Task: estimate the DFT-PBEsol result for a single Mo adatom on two layers of pseudomorphic Zn on Cu(111) (remark: the same calculation in r2SCAN+rVV10 missed its lab check on metal adatoms; the adatom is metastable, as it's lower once it enters or rearranges the surface; functionals disagree on its spin; the added element's arrangement is assumed).
Answer: adatom adsorption energy, E_ads = E(slab+atom) − E(slab) − E(atom) -2.657 eV